Simulation summary

| formula | space group | case | method | remark | result | measured |
|---|---|---|---|---|---|---|
| rhombohedral InBPAs | R3m | at 5 GPa | DFT (PBE) | - | density ρ 5.624 g cm⁻³; mean distance to the closest neighbouring atom 2.139 angstrom; shortest B–X distance (X in the first shell) 1.895 angstrom; first-shell B bond distance (max.) 2.101 angstrom; volume change -12.68 % | - |
| orthorhombic Fe$_2$MnPt$_3$Ni$_2$ | Pmmm | - | DFT (PBEsol) | not the ground state | density ρ 13.98 g cm⁻³; mean distance to the closest neighbouring atom 2.617 angstrom; lattice constant a 3.745 angstrom; unit cell dimension b 3.759 angstrom; cell parameter along the c axis 7.332 angstrom; mean bond length between the Mn site and its 12 nearest neighbours 2.628 angstrom | - |
| orthorhombic NaAgGeO$_3$ | Pmm2 | - | DFT (PBE) | - | density ρ 4.676 g cm⁻³; mean distance to the closest neighbouring atom 1.928 angstrom; lattice constant a 3.139 angstrom; unit cell dimension b 11.11 angstrom; cell parameter along the c axis 5.120 angstrom; mean bond length between the Na site and its 3 nearest neighbours 2.253 angstrom | - |
| cubic SnGe$_7$ | P$\bar{4}$3m | - | DFT (PBE) | - | density ρ 5.119 g cm⁻³; mean distance to the closest neighbouring atom 2.534 angstrom; lattice constant a 5.881 angstrom; mean bond length between the Sn site and its 4 nearest neighbours 2.628 angstrom | - |
| EuBaHfTiO6 | F-43m | - | DFT (PBE) | - | density ρ 7.545 g cm⁻³; mean distance to the closest neighbouring atom 2.175 angstrom; lattice constant a 8.135 angstrom; mean bond length between the Ba site and its 12 nearest neighbours 2.877 angstrom | - |
| tetragonal Cs$_2$Pb$_2$Cl$_3$Br$_3$ | P4mm | - | DFT (PBEsol) | - | density ρ 4.446 g cm⁻³; mean distance to the closest neighbouring atom 3.038 angstrom; lattice constant a 5.755 angstrom; cell parameter along the c axis 11.57 angstrom | - |
| AuO2 | Cmcm | - | PBE+D3(BJ) | - | density ρ 9.105 g cm⁻³; mean bond length between the Au site and its 6 nearest neighbours 2.253 angstrom | - |
| trigonal YScO$_3$ | P3m1 | - | DFT (PBE) | - | density ρ 4.794 g cm⁻³; mean distance to the closest neighbouring atom 2.172 angstrom; lattice constant a 3.543 angstrom; cell parameter along the c axis 5.794 angstrom; mean bond length between the Y site and its 7 nearest neighbours 2.348 angstrom | YScO3 (perovskite, Pnma): density = 4.931 g/cm³ (from unit-cell volume) |
| LiNbO3 | Cmcm | - | DFT (PBE) | - | density ρ 3.432 g cm⁻³; mean distance to the closest neighbouring atom 1.913 angstrom; lattice constant a 6.607 angstrom; unit cell dimension b 7.642 angstrom; cell parameter along the c axis 5.667 angstrom; minimum Nb–neighbor distance d$_{min}$ 1.785 angstrom | LiNbO3 (point group 3m, R3c): density = 4.7 g/cm³ (single crystal) |
| hexagonal Ru$_2$Pt | P6$_3$/mmc | - | DFT (PBEsol) | - | density ρ 15.78 g cm⁻³; mean distance to the closest neighbouring atom 2.610 angstrom; lattice constant a 2.719 angstrom; cell parameter along the c axis 13.06 angstrom; mean bond length between the Pt site and its 12 nearest neighbours 2.733 angstrom | - |
| Ta3BiN4O4 | Cm | - | DFT (r2SCAN) | - | density ρ 8.471 g cm⁻³; mean distance to the closest neighbouring atom 1.959 angstrom; lattice constant a 13.39 angstrom; unit cell dimension b 3.850 angstrom; cell parameter along the c axis 6.946 angstrom; angle between the a and c axes of the conventional cell 107.4 degrees | - |
| tetragonal WTaC$_2$ | P4/mmm | - | DFT (PBE) | - | density ρ 14.90 g cm⁻³; mean distance to the closest neighbouring atom 2.209 angstrom; lattice constant a 3.124 angstrom; cell parameter along the c axis 4.440 angstrom; mean bond length between the W site and its 6 nearest neighbours 2.213 angstrom | - |
| trigonal Sc$_2$YN$_3$ | P$\bar{3}$m1 | - | DFT (PBEsol) | - | density ρ 5.019 g cm⁻³; mean distance to the closest neighbouring atom 2.285 angstrom; lattice constant a 3.254 angstrom; cell parameter along the c axis 15.94 angstrom; mean bond length between the Y site and its 6 nearest neighbours 2.366 angstrom | - |
| CuO | F-43m | at 1 GPa | DFT (LDA) | - | density ρ 6.228 g cm⁻³; mean distance to the closest neighbouring atom 1.903 angstrom; minimum Cu–neighbor distance d$_{min}$ 1.903 angstrom | CuO (C2/c) at ambient pressure: density = 6.5 g/cm³ (298 K) |
| cubic Zr$_3$AlN | Pm$\bar{3}$m | - | DFT (PBEsol) | - | density ρ 6.068 g cm⁻³; mean distance to the closest neighbouring atom 2.391 angstrom; lattice constant a 4.416 angstrom; mean bond length between the Zr site and its 2 nearest neighbours 2.208 angstrom | - |
| GaScN2 | P3m1 | - | DFT (PBE) | - | density ρ 4.479 g cm⁻³; mean distance to the closest neighbouring atom 2.007 angstrom; lattice constant a 3.391 angstrom; cell parameter along the c axis 5.313 angstrom; mean bond length between the Sc site and its 4 nearest neighbours 2.080 angstrom | - |
| rhombohedral RuCo$_2$TiSi$_4$ | R$\bar{3}$m | - | DFT (PBE) | - | density ρ 6.197 g cm⁻³; mean distance to the closest neighbouring atom 2.389 angstrom; lattice constant a 3.860 angstrom; cell parameter along the c axis 23.62 angstrom; mean bond length between the Ti site and its 8 nearest neighbours 2.680 angstrom | - |
| CsInCl2 | Cmcm | - | DFT (r2SCAN) | - | density ρ 3.707 g cm⁻³; mean distance to the closest neighbouring atom 3.141 angstrom; lattice constant a 4.221 angstrom; unit cell dimension b 22.26 angstrom; cell parameter along the c axis 6.078 angstrom; mean bond length between the In site and its 5 nearest neighbours 3.107 angstrom | - |
| zinc-blende SiGe | - | - | DFT (PBEsol) | - | density ρ 3.941 g cm⁻³; mean distance to the closest neighbouring atom 2.398 angstrom; lattice constant a 5.537 angstrom; mean bond length between the Si site and its 4 nearest neighbours 2.398 angstrom | - |
| tetragonal Pb$_2$ZrTiO$_6$ | I4mm | - | DFT (PBE) | - | density ρ 7.402 g cm⁻³; mean distance to the closest neighbouring atom 2.033 angstrom | - |
| rhombohedral BaSrZr$_2$O$_6$ | R3m | - | DFT (PBEsol) | - | density ρ 5.802 g cm⁻³; mean distance to the closest neighbouring atom 2.208 angstrom; lattice constant a 5.878 angstrom; cell parameter along the c axis 14.45 angstrom; mean bond length between the Zr site and its 6 nearest neighbours 2.082 angstrom | - |
| hexagonal close-packed Na | - | - | DFT (PBEsol) | - | density ρ 1.050 g cm⁻³; mean distance to the closest neighbouring atom 3.683 angstrom; lattice constant a 3.683 angstrom; cell parameter along the c axis 6.189 angstrom; mean bond length between the Na site and its 12 nearest neighbours 3.719 angstrom | density = 1.009 g/cm³ (hcp, 5 K, X-ray), a = 3.767, c = 6.154 Å (α) |
| AuCl | P63mc | - | DFT (PBEsol) | - | density ρ 8.841 g cm⁻³; lattice constant a 3.504 angstrom; cell parameter along the c axis 8.211 angstrom; mean bond length between the Au site and its 4 nearest neighbours 2.600 angstrom | AuCl (orthorhombic): density = 7.6 g/cm³ (298 K) |
| trigonal Au$_5$Pd$_3$Sn$_8$ | P$\bar{3}$m1 | - | DFT (PBEsol) | - | density ρ 11.01 g cm⁻³; mean distance to the closest neighbouring atom 2.760 angstrom; lattice constant a 4.192 angstrom; cell parameter along the c axis 22.34 angstrom; mean bond length between the Pd site and its 8 nearest neighbours 2.750 angstrom | - |
| Pb7S4Se3 | R-3m | R-3m order with 14% unlike pairs | DFT (PBEsol) | - | density ρ 8.049 g cm⁻³; mean distance to the closest neighbouring atom 2.984 angstrom; lattice constant a 4.230 angstrom; cell parameter along the c axis 72.52 angstrom | - |
| orthorhombic Sr$_2$LaNbO$_6$ | Amm2 | - | DFT (LDA) | - | density ρ 4.996 g cm⁻³; mean distance to the closest neighbouring atom 2.072 angstrom; lattice constant a 8.052 angstrom; unit cell dimension b 6.227 angstrom; cell parameter along the c axis 6.670 angstrom; mean bond length between the La site and its 6 nearest neighbours 2.329 angstrom | - |
| HfZr2TiS8 | Amm2 | - | DFT (PBE) | - | density ρ 3.451 g cm⁻³; mean distance to the closest neighbouring atom 2.442 angstrom; lattice constant a 3.621 angstrom; unit cell dimension b 9.997 angstrom; mean bond length between the S site and its 2 nearest neighbours 2.480 angstrom | - |
| monoclinic ScIn$_2$AlN$_4$ | C2 | - | DFT (PBE) | - | density ρ 6.391 g cm⁻³; mean distance to the closest neighbouring atom 2.186 angstrom; lattice constant a 6.360 angstrom; unit cell dimension b 12.85 angstrom; cell parameter along the c axis 5.532 angstrom; angle between the a and c axes of the conventional cell 124.7 degrees | - |
| NaCl-type BaSe | - | - | DFT (r2SCAN) | - | density ρ 4.896 g cm⁻³; mean distance to the closest neighbouring atom 3.322 angstrom; lattice constant a 6.645 angstrom; mean bond length between the Se site and its 6 nearest neighbours 3.322 angstrom | density = 5.02 g/cm³ (B1), a = 6.59 Å (rock salt) |
| 2H-SiC | P6$_3$mc | started as wurtzite | DFT (PBE) | - | density ρ 3.170 g cm⁻³; mean distance to the closest neighbouring atom 1.893 angstrom; lattice constant a 3.092 angstrom; cell parameter along the c axis 5.074 angstrom; minimum Si–neighbor distance d$_{min}$ 1.893 angstrom | density = 3.2 g/cm³ (2H wurtzite, single crystal, X-ray density, X-ray diffraction), a = 3.081, c = 5.039 Å (α, wurtzite) |
| TiSi5N8 | F-43m | - | DFT (PBEsol) | - | density ρ 4.073 g cm⁻³; mean distance to the closest neighbouring atom 1.850 angstrom; lattice constant a 7.883 angstrom; mean bond length between the Ti site and its 4 nearest neighbours 1.881 angstrom | - |
| orthorhombic TiTa$_2$NbO$_8$ | Cmmm | - | DFT (r2SCAN) | - | density ρ 7.597 g cm⁻³; mean distance to the closest neighbouring atom 2.007 angstrom; lattice constant a 6.803 angstrom; unit cell dimension b 6.856 angstrom; cell parameter along the c axis 5.912 angstrom; mean bond length between the Ta site and its 6 nearest neighbours 2.025 angstrom | - |